Simulation summary

a 6-layer stack of MoS2 in AbA BcB AbA BcB AbA BcB stacking, sites lettered from the bottom, anions in capitals | r2SCAN+rVV10 (remark: not checked against measurements) | projected weight of the lowest-energy conduction band state on layer 5 from the bottom 50 % | projected weight of the lowest-energy conduction band state on layer 6 from the bottom 0.00 %
6-layer MoSe2 nanosheet in an AbA-BcB-CaC-AbA-BcB-CaC arrangement, sites lettered from the bottom, anions in capitals | rev-vdW-DF2 with spin-orbit coupling (remark: not checked against measurements) | projected weight of the lowest-energy conduction band state on layer 5 from the bottom 2 % | projected weight of the lowest-energy conduction band state on layer 6 from the bottom 0.00 %
a 6-layer stack of BN in Ab Bc Ca Ab Bc Ca stacking, sites lettered from the bottom, anions in capitals | r2SCAN+rVV10 (remark: not checked against measurements) | projected weight of the lowest-energy conduction band state on layer 5 from the bottom 38 % | projected weight of the lowest-energy conduction band state on layer 6 from the bottom 26 %
a 6-layer stack of InSe in AbbA BccB AbbA BccB AbbA BccB stacking, sites lettered from the bottom, anions in capitals | r2SCAN+rVV10 (remark: not checked against measurements) | projected weight of the lowest-energy conduction band state on layer 5 from the bottom 17 % | projected weight of the lowest-energy conduction band state on layer 6 from the bottom 10 %